Bi1 Lu1 O6 Ra2 (Fm-3m) was studied in DFT-LDA, where its CBM effective mass equals 0.26 m_e. Li2 Lu1 Se4 Y1 (P2/m) was studied in WC (remark: doubtful), where its CBM effective mass equals 0.42 m_e. Within GGA-PBEsol, KLaTe2 (R3m) is found to have a CBM effective mass of 0.65 m_e. Within r²SCAN, Al1 Ga1 N4 Sc2 (P3m1) is found to have a CBM effective mass of 0.30 m_e.